Formula; Theory; Remark; dNN(Pt) at the step foot [Å]; qB at the foot of the step [e]; Magnitude of the Hirshfeld spin moment at the step's foot [Bohr magnetons]
a single Ru adatom at an A step (with a square microfacet) of Pt(111); PBEsol; the adatom is metastable, as it's lower once it enters or rearranges the surface; 2.51; 0.45; 1.80